Crystal  Space group  System  Method  Calculated band gap [eV]
PbTiO3  Pm-3m, cubic  constrained to the PbHfO3 lattice  PW91  1.70
K2NaCl3  P-3m1, trigonal  +2.4% biaxial (0001) strain at constant perpendicular cell length  HSE06@PBE  6.07